Computed values

silicon dangling bond with three silicon back bonds near the interface of aluminum-doped HfO2 on SiO2/Si(001), 0.7 Å deep in Si, interface 4, bottom Si(001)/SiO2 interface; HISS (remark: one site in one model; the same calculation in HSE06 failed its lab check); transition level above valence band of Si (+1/0) 0.19 eV; transition level above valence band of Si (0/-1) 1.31 eV
near-interface Si vacancy in SiO2/Si(110), 8.6 Å from interface 1 into the Si, bonded to 4 Si atoms; TASK (remark: one site in one model; the same calculation in HSE06 missed its lab check); transition level above valence band of Si (0/-1) 0.60 eV; transition level above valence band of Si (-1/-2) 0.71 eV